DFT results

Compound, Symmetry, Functional, Principal EFG component Vzz at the Ca site [×10²¹ V/m²], Ca quadrupolar asymmetry parameter ηQ, Unsigned quadrupole coupling constant (QCC) of Ca [MHz], Ca NQR frequency ν_NQR (highest line) [MHz], Principal EFG component Vzz at the Pd site [×10²¹ V/m²], Pd quadrupolar asymmetry parameter ηQ
Ca2Pd2Sn, "Fdd2, #43", r2SCAN, -2.13, 0.46, 2.10, 0.440, -11.5, 0.75